formula  space group  functional  result
ScFeAl5  P4/mmm, tetragonal  r2SCAN  theoretical density 3.43 g/cc; energy relative to the most stable decomposition products 13 meV atom⁻¹; E_coh per atom 4.18 eV/atom; DOS(EF) 0.30 per eV per atom
NaCdSb3O6  P3  r2SCAN  theoretical density 4.53 g/cc; energy relative to the most stable decomposition products 215 meV atom⁻¹; E_coh per atom 3.71 eV/atom
Sc2CrO6  C222, orthorhombic  r2SCAN  theoretical density 2.78 g/cc; E_coh per atom 5.99 eV/atom
RbGaF4  P4/mbm, tetragonal  r2SCAN+rVV10  theoretical density 4.44 g/cc; energy relative to the most stable decomposition products -13 meV atom⁻¹; E_coh per atom 4.30 eV/atom